Calculated properties

DFT-PBEsol predicts that ScTiW4 [F-43m] has a K0 of 213 GPa.

PET-MAD-S 1.6 (machine-learned potential) gives Fr₂AsCl₅ [No. 107] (remark: without LO-TO splitting) a highest optical phonon frequency at Γ of 331 cm-1.

DFT-PBEsol gives ZnCaSSe [No. 115] a calculated Eg of 1.64 eV.

DFT (r2SCAN) gives Mg₄O₃S [No. 121] (pressure: 12 GPa) an ε(0) of 8.6.

DFT (r2SCAN) predicts that AgPdSr₂P₂ [No. 187] (remark: doubtful) has a ρ × λ parallel to the c axis of 19280 10⁻¹⁶ Ω m².

DFT-PBEsol gives AlYLi₂O₄ [No. 121] an ε(0) of 12.7.

TASK predicts that ZrSn2S3Se3 [P3m1] has an effective mass of electrons of 0.57 m_0.

DFT (LDA) predicts that tetragonal PTO [No. 99] ([110]–[001] shear strain: +1.5%) has a calculated minimum direct band gap of 2.869 eV.